Simulation summary

rev-vdW-DF2 run on α-cristobalite SiO2(101) with 4.9 single silanols per nm², band of the O-C stretch of CH3 bonded to O (the 3rd highest in wavenumber of 3 such; one mode per cell) at the reacting site before the step O-Hf(OMe)3* → O-HfH(OMe)2* + H2C=O (earlier: Hf(OMe)4 monomer binds at O-H and loses OMe as MeOH), 1.6 nm² cell finished: average length of the stretching bonds = 1.431 Å